Q: What does rev-vdW-DF2 give for CHC(O)CF(O)O(ads) on Cu(111)?
A: The shortest bond from adsorbate C to surface Cu is 1.98 Å, the shortest bond from adsorbate O to surface Cu is 2.01 Å, the C-H bond length within the adsorbate is 1.10 Å, the longest C-C bond length within the adsorbate is 1.58 Å, the longest C-O bond length within the adsorbate is 1.40 Å and the C-F bond length within the adsorbate is 1.37 Å.